DFT results

## CsRbNaIrCl₆ [F4̄3m]
LDA results
remark: doubtful: it includes the strain energy of another functional's geometry
Rb₂NaIrCl₆–Cs₂NaIrCl₆ mixing energy (Fm3̄m endmembers as reference): 0.978 meV/atom